Simulation summary

Within r²SCAN, Al diffusing along a symmetric Σ5 (310)[001] tilt boundary in BCC molybdenum (remark: this method missed its lab check) is found to have a migration barrier of the Al interstitial or interstitialcy (along [001]) of 1.09 eV and a migration barrier of the Al interstitial or interstitialcy (along [1-30]) of 1.09 eV.